First-principles data

crystal; space group; functional; result
Rb2Hg2PdBr8; C2/m, #12; r2SCAN+rVV10 shifted to the HSE06 gap; "photon energy at which the direct absorption coefficient reaches 1 μm⁻¹ 2.83 eV; calculated onset–gap separation (E_onset − E_gap) 0.07 eV; photon energy at which the direct absorption coefficient reaches 10 μm⁻¹ 3.73 eV; direct contribution to the absorption coefficient at 589 nm 0.00 per μm; photovoltaic efficiency limit of a 0.5 μm film from direct optical transitions 4.9 %"
Ni6Zn2Ge; P-62m, #189; r2SCAN; DOS at EF 0.71 per eV per atom
K8Bi2Se; Immm, #71; r2SCAN+rVV10; average volume per atom 39 Å^3/atom
Pd6Ag5Te; Immm, #71; r2SCAN; DOS at EF 0.29 per eV per atom
GaRhCl6; C2, #5; r2SCAN with spin–orbit coupling; "spin splitting of the valence band 0.00 meV; CB spin splitting 3 meV"
Y2Pd6Ge; P-3m1, #164; r2SCAN; "unscreened free-carrier plasma energy ħω_p 4.27 eV; smallest eigenvalue of the unscreened plasma frequency tensor 2.98 eV; ħω of the lowest plasmon 10.65 eV; solar absorptivity of the opaque material 42 %; T_vis of a 10 nm film 22 %; width of the energy range where the principal components of Re ε differ in sign 0.00 eV"
Hf2Co2Pt2ZnAl; P-4m2, #115; r2SCAN; "mean Bader charge on hafnium atoms 1.71 e; mean Bader charge on cobalt atoms -0.44 e; mean Bader charge on platinum atoms -2.23 e; mean Bader charge on zinc atoms 0.23 e; mean Bader charge on aluminum atoms 1.69 e"
LiMn3Ti2O10; P1, #1; r2SCAN+U; splitting between the top valence band and the next same-spin band 0.21 eV